K2Ag2ZrSe4 [C2/m]
functional: MACE-MPA-0+D3(BJ) (machine-learned potential)
lowest ω_opt(Γ) (< 0 if imaginary): 45.25 1/cm

CuLiNaPS4 [I-4, tetragonal], +1.6% (001) biaxial strain, out-of-plane dimension fixed
functional: r2SCAN
lowest ω_opt(Γ) (< 0 if imaginary): 75.61 1/cm
average electronic part of the relative permittivity: 4.998
static refractive index n(0) averaged over directions: 2.236
birefringence (ne − no): 0.004

In2CdSiO6 [R3, rhombohedral]
functional: r2SCAN+D4
lowest ω_opt(Γ) (< 0 if imaginary): 105.7 1/cm
average electronic part of the relative permittivity: 4.176
static refractive index n(0) averaged over directions: 2.044
birefringence (ne − no): -0.058

CaNaRb2F6 [Fm-3m, cubic], at p = 6 GPa
functional: vdW-DF2
lowest ω_opt(Γ) (< 0 if imaginary): -46.00 1/cm

MoZnN2 [P63/mmc, hexagonal], (10-10) in-plane biaxial strain of +0.75%
functional: PBEsol
lowest ω_opt(Γ) (< 0 if imaginary): 61.62 1/cm

Al2Ga2InSb5 [I-4m2, tetragonal]
functional: HSE06
lowest ω_opt(Γ) (< 0 if imaginary): 42.32 1/cm

MnBa2TeO6 [Fm-3m, cubic], (001) in-plane biaxial strain of +0.75%
functional: MACE-MPA-0 (machine-learned potential)
remark: not the ground state
lowest ω_opt(Γ) (< 0 if imaginary): 96.43 1/cm

titanium orthosilicate [Cmmm, orthorhombic], +4.5% shear, axes [010] and [001]
functional: PBEsol
lowest ω_opt(Γ) (< 0 if imaginary): 86.97 1/cm
directionally averaged lattice thermal conductivity κL at room temperature: 23.20 W/(m K)
average lattice thermal conductivity of the isotopically pure crystal at room temperature: 23.36 W/(m K)

Bi3AlS6 [R3m], on the lattice of Bi3AlSe6
functional: r2SCAN+D3(BJ)
lowest ω_opt(Γ) (< 0 if imaginary): -62.55 1/cm

GaNi2Fe2 [R-3m, rhombohedral]
functional: SevenNet-0 (machine-learned potential)
lowest ω_opt(Γ) (< 0 if imaginary): 136.4 1/cm

FeIrSrB2 [I-4m2, tetragonal]
functional: r2SCAN
lowest ω_opt(Γ) (< 0 if imaginary): 94.83 1/cm

AgPt2Pd2La [Imm2, orthorhombic]
functional: r2SCAN
lowest ω_opt(Γ) (< 0 if imaginary): 61.97 1/cm

Hf2CS [R3m, rhombohedral]
functional: SevenNet-l3i5 (machine-learned potential)
lowest ω_opt(Γ) (< 0 if imaginary): 101.6 1/cm

La6Sb2Se3S [C2, monoclinic]
functional: r2SCAN
lowest ω_opt(Γ) (< 0 if imaginary): 69.32 1/cm

PbHf3O8 [Immm, orthorhombic], (001) in-plane biaxial strain of -2%
functional: PBEsol
lowest ω_opt(Γ) (< 0 if imaginary): 17.34 1/cm
average electronic part of the relative permittivity: 5.184
static refractive index n(0) averaged over directions: 2.277

Cs2AgRhH6 [P-3m1]
functional: HSE06
lowest ω_opt(Γ) (< 0 if imaginary): 10.70 1/cm

Sn3Se2I2 [C2/m, monoclinic]
functional: r2SCAN+rVV10
lowest ω_opt(Γ) (< 0 if imaginary): 25.91 1/cm

ZnHg2Be2S5 [I-4m2, tetragonal]
functional: PBEsol
lowest ω_opt(Γ) (< 0 if imaginary): 24.46 1/cm

CuTiY [P4/nmm, tetragonal]
functional: PBEsol
lowest ω_opt(Γ) (< 0 if imaginary): 115.8 1/cm

Au2MoZr3 [P4/mmm, tetragonal]
functional: PBEsol
lowest ω_opt(Γ) (< 0 if imaginary): 51.17 1/cm
ρab (phonon-limited, 300 K): 50.79 μΩ·cm
phonon contribution to the c-axis resistivity at room temperature: 70.62 μΩ·cm
dimensionless electron–phonon coupling λel-ph: 0.854
electron mean free path at room temperature: 2.403 nm

SnCuNiRh [F-43m, cubic]
functional: PET-OMat-S (machine-learned potential)
lowest ω_opt(Γ) (< 0 if imaginary): 140.2 1/cm

AlTiAu2 [Fm-3m, cubic]
functional: EAM (force field)
lowest ω_opt(Γ) (< 0 if imaginary): 79.48 1/cm

palladium dioxide [R-3m, rhombohedral]
functional: rVV10
lowest ω_opt(Γ) (< 0 if imaginary): 455.8 1/cm

YFe2SiP [I4mm]
functional: r2SCAN
lowest ω_opt(Γ) (< 0 if imaginary): 178.8 1/cm

Al2Ga4P3As3 [P-4m2, tetragonal], uniaxially strained by +4.5% along [100], zero transverse strain
functional: PBEsol
lowest ω_opt(Γ) (< 0 if imaginary): 57.25 1/cm

CsPbTlCl6 [P312]
functional: MACE-MPA-0 (machine-learned potential)
lowest ω_opt(Γ) (< 0 if imaginary): 33.26 1/cm

Ga7Pd [Fm-3m, cubic]
functional: PET-OMAD-S (machine-learned potential)
lowest ω_opt(Γ) (< 0 if imaginary): -42.37 1/cm

molybdenum mononitride [P63/mmc, hexagonal], +2.4% (11-20) biaxial strain, out-of-plane dimension fixed
functional: r2SCAN
lowest ω_opt(Γ) (< 0 if imaginary): 94.05 1/cm

Bi2SSe2 [R-3m, rhombohedral]
functional: optB86b-vdW
lowest ω_opt(Γ) (< 0 if imaginary): 41.03 1/cm

ZnWO4 [P2/c], -2% uniaxial strain along [010]
functional: MACE-MPA-0+D3(BJ) (machine-learned potential)
lowest ω_opt(Γ) (< 0 if imaginary): 98.54 1/cm

Co5Cr [P-62m, hexagonal]
functional: PBEsol
remark: doubtful
lowest ω_opt(Γ) (< 0 if imaginary): 201.5 1/cm

ZnCoMn2 [P4mm, tetragonal], at p = 5 GPa
functional: PBEsol
remark: doubtful
lowest ω_opt(Γ) (< 0 if imaginary): 173.3 1/cm